1. TaCoCuAl [P4mm], Au substituting for Co, 1 in 8: HSE06 substitution energy E_sub 0.68 eV
2. BiAs2S4 [P1, No. 1], substitutional tellurium on the arsenic site (site 4 of 4), 1-in-8 replacement: r²SCAN+D3(BJ)-ATM substitution energy E_sub 0.76 eV
3. La3Ni4Ga2 [C2/m], Cd substituting for Ga, 1 in 6: HSE06 (remark: doubtful: it includes the strain energy of another functional's geometry) substitution energy E_sub 1.10 eV
4. pyrochlore Sc2Mn2O7, substitutional cadmium on the scandium site, 1-in-8 replacement: PBEsol substitution energy E_sub 7.27 eV
5. β-WP2, substitutional bismuth on the tungsten site, 1-in-12 replacement: optB86b-vdW (remark: doubtful: it includes the strain energy of another functional's geometry) substitution energy E_sub 5.11 eV
6. Pb5SnS2Te4 [Pm, No. 6], substitutional sodium on the lead site (site 3 of 5), 1-in-10 replacement: LDA (remark: doubtful: it includes the strain energy of another functional's geometry) substitution energy E_sub -0.65 eV
7. Mg2AgInTe4 [I-42m], Sc substituting for In, 1 in 5: MACE-MPA-0 (machine-learned potential) substitution energy E_sub -1.41 eV
8. Sc5Si3 [P63/mcm], Lu substituting for Sc (15-fold site), 1 in 30: r²SCAN+SOC (remark: doubtful: it includes the strain energy of another functional's geometry) substitution energy E_sub 0.08 eV
9. Ti4Rh3Co [P4/mmm, No. 123], substitutional vanadium on the titanium site (13-fold site), 1-in-16 replacement: r2SCAN substitution energy E_sub 0.59 eV
10. BaWO4 [P2_1/m, No. 11], substitutional nitrogen on the oxygen site (site 2 of 3), 1-in-16 replacement: r2SCAN substitution energy E_sub 4.73 eV
11. Mo3Pd13 [Amm2, No. 38], substitutional platinum on the palladium site (site 1 of 7), 1-in-26 replacement: HSE06 substitution energy E_sub -0.23 eV
12. HgZn5S4Te2 [R3], Sb substituting for S (site 1 of 2), 1 in 8: MACE-MPA-0 (machine-learned potential) substitution energy E_sub 1.80 eV
13. TiTa4Mo5 [P4/mmm, No. 123], substitutional vanadium on the titanium site, 1-in-4 replacement: PBEsol substitution energy E_sub -0.02 eV
14. CoMnO3 [R-3], Fe substituting for Mn, 1 in 8: optPBE-vdW (remark: doubtful: it includes the strain energy of another functional's geometry) substitution energy E_sub 1.52 eV
15. GeSi2 [Pmna, No. 53], substitutional cobalt on the silicon site (next to 4 Si), 1-in-16 replacement: SOGGA substitution energy E_sub 1.41 eV
16. Ag2HgSiS4 [Pmn21], Zn substituting for Hg, 1 in 4: PBEsol substitution energy E_sub -1.09 eV
17. Pt3GaO8 [R-3m], Si substituting for Ga, 1 in 4: BEEF-vdW (remark: doubtful: it includes the strain energy of another functional's geometry) substitution energy E_sub -3.00 eV
18. NbSe2 [P6_3/mmc, No. 194], substitutional bismuth on the niobium site (site 2 of 2), 1-in-12 replacement: rVV10 substitution energy E_sub 3.19 eV
19. Pu4As3P [Pm-3m, No. 221], substitutional zinc on the phosphorus site, 1-in-4 replacement: r2SCAN (remark: doubtful: the cell isn't fully relaxed) substitution energy E_sub 3.22 eV
20. KBrF4 [I4/mcm], Cs substituting for K, 1 in 4: r²SCAN+D4 substitution energy E_sub 0.17 eV
21. BaCuAlSi2 [I-4m2, No. 119], substitutional arsenic on the silicon site, 1-in-10 replacement: r²SCAN+SOC (remark: doubtful: it includes the strain energy of another functional's geometry) substitution energy E_sub -0.62 eV
22. A15 V3Au [Pm-3n, No. 223], substitutional aluminum on the vanadium site, 1-in-24 replacement: MACE-MPA-0 (machine-learned potential) substitution energy E_sub -0.29 eV
23. Mg2Zn5Te7 [Imm2, No. 44], substitutional aluminum on the zinc site (site 2 of 3), 1-in-10 replacement: PBEsol (remark: doubtful) substitution energy E_sub 1.16 eV
24. Al3B2P5 [R3m, No. 160], substitutional gallium on the aluminum site (site 2 of 3), 1-in-9 replacement: PBEsol substitution energy E_sub 0.19 eV